Calculated properties

[PBEsol on HSE06 geometries] 2H-AlN, carbon–hafnium defect pair (C_N–Hf_Al), charge -1, spin 1/2, about Cs symmetry, nucleus: Al with 1 C at 1.90 Å and 3 N at 1.90 to 1.91 Å, 3.22 Å from the atom with the most spin (remark: the isotropic part lacks core polarization): ²⁷Al Fermi contact coupling A_iso = 30.9 MHz, b(²⁷Al) = (A∥ − A_iso)/2 = 0.43 MHz